r2SCAN+rVV10 gives single Ar atom on free-standing 1H-MoSe2 (monolayer), O_Se substitutional defect on the upper face (at the transition state for passing through) (remark: bonds of the sheet break open; new bonds form within the sheet) a substrate deformation energy of 6.40 eV and a total m_spin of 2 Bohr magnetons.